single Re atom on S-deficient freestanding monolayer 1H-NbS2, one S atom removed from the top surface, adsorption minimum, atom coming from beneath the sheet; rev-vdW-DF2; Re Bader charge 0.40 e; Re magnetic moment (Hirshfeld) 0.00 μ_B; M_tot 0.0 μ_B; minimum Re–S separation 2.25 angstrom; minimum Re–Nb separation 2.70 angstrom